Q: What does r2SCAN on HSE06 geometries give for Y on Hf's site in HfO2 [Pca21] (charge +1, spin 1, about C1 symmetry, nucleus: O with 2 Hf at 2.11 to 2.14 Å, 1 O at 2.32 Å and 1 Y at 2.37 Å, 4.39 Å from the atom with the most spin) (remark: a lower, rearranged state exists; the defect's images may have set the spin's place; the electron may be partly the host's own)?
A: The ¹⁷O NQCC is -8.14 MHz and the local spin population from Voronoi analysis is 0.509 electrons.

Task: estimate the r2SCAN on HSE06 geometries result for La on Zr's site next to Ta on Zr's site in monoclinic ZrO2 [P21/c] (charge -1, spin 1/2, about C1 symmetry, nucleus: O with 1 Ta at 2.14 Å and 3 Zr at 2.17 to 2.26 Å, 2.14 Å from the atom with the most spin).
Answer: ¹⁷O NQCC -0.97 MHz and local spin population from Voronoi analysis 0.033 electrons

Q: What does DD-PBE0 on HSE06 geometries give for interstitial Ru in α-Al2O3 [R-3c] (charge +1, spin 1/2, about Ci symmetry, nucleus: O with 4 Al at 1.89 to 2.13 Å and 1 Ru at 2.08 Å, 2.08 Å from the atom with the most spin, mean of 4 alike) (remark: the sign means little, as η is near 1)?
A: The ¹⁷O NQCC is 2.14 MHz.

Q: What does HSE06 give for Na on Mg's site next to Ti on Mg's site in MgO [Fm-3m] (charge -1, spin 1, about C2v symmetry, nucleus: O with 5 Mg at 2.07 to 2.13 Å and 1 Ti at 2.17 Å, 2.17 Å from the atom with the most spin, mean of 2 alike) (remark: the sign means little, as η is near 1)?
A: The ¹⁷O NQCC is -0.38 MHz and the quadrupolar asymmetry parameter η$_{Q}$ is 0.96.